Calculated properties

formula & space group & theory & remark & formation energy [eV/atom] \\
\hline
magnesium manganese oxide MgMn₂O₃ & Immm & r²SCAN+rVV10 & not the ground state & -2.25 \\
Al2C & P63/mmc & RPA@r²SCAN & - & -0.16 \\